Computed values

Within optB88-vdW//rev-vdW-DF2, the dissociation of adsorbed RuH2(PF3)4 into adsorbed RuH(PF3)4 and H on CO-precovered Ru(0001) (5.7 CO per nm²) (slab area 1.59 × 10⁻¹⁴ cm² per cell) (remark: the same calculation in rev-vdW-DF2 missed its lab check on clean surfaces' barriers) is found to have an energy of the transition state relative to the gas-phase reactant of -1.63 eV.